Calculated properties

| Compound | Case | Theory | Remark | Result |
|---|---|---|---|---|
| Si(100)-(2×1):F with one F on each dimer atom | etch step (*Si)2GeF2 → the surface without it + GeF2(g) (GeF2 leaving; once the site has reacted with 1 F2; Ge in place of the reacting Si atom), simulation cell with a 1.18 nm² cross-section parallel to the surface | rev-vdW-DF2//r2SCAN+rVV10 | r2SCAN+rVV10 missed its lab check on desorption | reaction energy (to the separated products) 1.75 eV; desorption energy of the gaseous product 0.43 eV |
| (0001) face of beta-Si3N4 bearing 6.0 NH2 and 6.0 NH species per square nanometre | C atom (in C13H17HfO; bonded to H, 2 C and Hf; one of 8 alike) of the adsorbed product of the step N-H* + Hf(MeCp)2Me(OMe) → N-Hf(MeCp)2(OMe)* + CH4, adsorbate coverage of 0.67 per nm² | HSE06 ΔSCF on r2SCAN+rVV10 geometries | its lab check passed, but had no case like this; the product may have lower forms | core-level C 1s binding energy (from the vacuum level of the adsorbate-free surface, calibrated to one measured line) 288.84 eV |
| Hf(NEt2)4 adsorbed on Ru(0001), with a quarter layer of O in hcp hollows (2×2) | adsorbed without dissociation, 0.57/nm² | r2SCAN+rVV10 | not checked against measurements | adsorption energy (negative if bound) -3.16 eV |
| InGaZnO4 in a low-density amorphous state at 5.24 g/cm³ | O atom (bonded to 1 In, 1 Ga and 2 Zn; 2.42 Å from the defect) at an O vacancy holding one H (charge -1; as H on metal; the missing O was bonded to 2 Ga and 1 Zn; nearest metals Ga at 1.8 Å, Zn at 2.0 Å, Ga at 2.8 Å, Zn at 3.1 Å and Zn at 3.6 Å) | r²SCAN | such values missed their lab check; a learned potential made the glass; it may ionize in a larger cell; metals trap two of the electrons, and in HSE06 such forms are almost never as stable as charge +1; the sign means little, as η is near 1 | quadrupole coupling C_Q of ¹⁷O -1.51 MHz; field-gradient asymmetry η 0.90 |